r²SCAN+rVV10 predicts that V6SeS11 (space group Pm) has an energy of formation of -1.0 eV/atom.
r²SCAN predicts that half-Heusler HfIrSb (space group F-43m, no. 216) has an energy of formation of -1.0 eV/atom.
PBE predicts that Rb3IrO4 (space group Pmn21, no. 31) has an energy of formation of -1.2 eV/atom.
r²SCAN predicts that LaPd5As3 (space group Cmcm, no. 63) has an energy of formation of -0.7 eV/atom.
r²SCAN predicts that K2NaOsO6 (space group Fmm2) has an energy of formation of -1.4 eV/atom.
r²SCAN+rVV10 gives CaH2 (space group Fm-3m, no. 225) an energy of formation of -0.7 eV/atom. Measurements on CaH2 (Pnma) find a formation enthalpy of -192.5 kJ/mol (298 K).
PBE predicts that TiOsSi (space group P63/mmc, no. 194) has an energy of formation of -0.5 eV/atom.
r²SCAN gives SrCaTiO4 (space group Ama2) an energy of formation of -3.3 eV/atom.
r²SCANh gives scheelite-type SrMoO4 (space group I41/a) an energy of formation of -2.7 eV/atom. In experiments on it, the formation enthalpy is -369.8 kcal/mol, or -2.673 eV/atom (298 K).
PBE gives Mn2IrPd (space group P4/mmm, no. 123) an energy of formation of -0.2 eV/atom.
r²SCAN+U gives Ca2Fe3O7 (space group R3m, no. 160) an energy of formation of -2.1 eV/atom.
r²SCAN+rVV10 predicts that TlSbO3 (space group I4132, no. 214) has an energy of formation of -1.3 eV/atom.
r²SCAN predicts that NaLuSn (space group Pnma) has an energy of formation of -0.4 eV/atom.
r²SCAN predicts that Na2CoO3 (space group Cmcm, no. 63) has an energy of formation of -1.4 eV/atom.
r²SCAN gives KReO4 (space group I-42m, no. 121) an energy of formation of -2.0 eV/atom. Experiment gives KReO4 (I41/a) a formation enthalpy of -1104 kJ/mol (298.15 K).
r²SCAN gives Th2Cu2ZnGe (space group Pmn21, no. 31) an energy of formation of -0.4 eV/atom.
r²SCAN gives BaSrPdTeO6 (space group I-4, no. 82) an energy of formation of -1.9 eV/atom.
PBE predicts that KAuS (space group Cmcm, no. 63) has an energy of formation of -0.8 eV/atom.
r²SCAN+rVV10 gives Ir2OSe2 (space group Pbcn, no. 60) an energy of formation of -0.4 eV/atom.
PBE+U gives Cr2SiO4 (space group P-1) an energy of formation of -2.4 eV/atom.
r²SCAN predicts that Na5Li2Mn3Se10 (space group C2/m, no. 12) has an energy of formation of -1.0 eV/atom.
r²SCANh predicts that LaGaN2 (space group I-42d, no. 122) has an energy of formation of -1.0 eV/atom.
r²SCAN gives Mn4CN2 (space group P4/mmm, no. 123) an energy of formation of -0.4 eV/atom.
r²SCAN+rVV10 predicts that Ac5SbSe4 (space group R-3m, no. 166) has an energy of formation of -2.0 eV/atom.
r²SCAN+rVV10 predicts that Hf3SbN (space group Cmcm, no. 63) has an energy of formation of -1.1 eV/atom.
HSE06 predicts that KHoW2O8 (space group C2/c) has an energy of formation of -2.6 eV/atom.
r²SCAN gives Y4Co2Zn3 (space group P2/m) an energy of formation of -0.2 eV/atom.
r²SCAN gives Ba2Ac4CoIn2 (space group Immm, no. 71) an energy of formation of -0.2 eV/atom.
r²SCAN predicts that Li6AsF3 (space group P4/nmm) has an energy of formation of -2.1 eV/atom.
r²SCAN+U gives KFeWO5 (space group P321, no. 150) an energy of formation of -2.0 eV/atom.
r²SCAN+U predicts that Mn9O10 (space group P2, no. 3) has an energy of formation of -1.9 eV/atom.
r²SCAN predicts that cubic perovskite KMgBr3 has an energy of formation of -1.8 eV/atom.